## zinc-blende ZnSe [F-43m, cubic], H interstitial adjacent to a missing Se atom, charge -1, C2v symmetry, atom: the defect's H, with 2 Zn as neighbours
r2SCAN results
remark: the cell may be too small
Zn–H–Zn valence angle: 160 deg